Compound & Symmetry & Case & Method & Calculated bandgap used in the calculation [eV] \\
\hline
wurtzite BeS & P63mc & temperature: 300, carriers: electrons, doping: 19 & r2SCAN's bands with HSE06's correction to the gap (without spin-orbit coupling) & 4.63 \\